First-principles data

BeCd3SeTe3 in Cm, monoclinic; HISS; bulk modulus 48 GPa